Computed values

A surface Hf atom (bonded to 4 O, and to S of the adsorbate; 0.8 Å below the adsorbate-free surface's top heavy atom) beside reacted H2S (split into SH (on Hf) and H (on O)) on pristine monoclinic HfO2(001) (coverage 0.95 × 10¹⁴ cm⁻²) was studied in r2SCAN ΔSCF on r2SCAN+rVV10 geometries (remark: its lab check passed, but had no case like this; the surface is metastable, as it has a lower form; its calibration, in a metal, may not carry over; other products may be lower; less sure for a transition metal in a compound), where its E_B(Hf 4f7/2) (adsorbate-free surface E_vac = 0, calibrated to one experimental line) equals 21.89 eV.